{"compound": "Sn8Au4CuCo", "space_group": "P-1, No. 2", "method": "DFT (r2SCAN)", "average bond length from Cu to its 8 closest atoms [angstrom]": 2.702}
{"compound": "Co4CuAgSn8", "space_group": "C2/m", "method": "DFT (r2SCAN)", "average bond length from Cu to its 8 closest atoms [angstrom]": 2.739, "average bond length from Ag to its 8 closest atoms [angstrom]": 2.806}